According to DFT-HSE06, InAuHf (F-43m) has a calculated direct band gap of 1.193 eV.
According to r2SCAN0, Mg₅SrAs₄ (P-3m1) has a calculated direct band gap of 2.927 eV.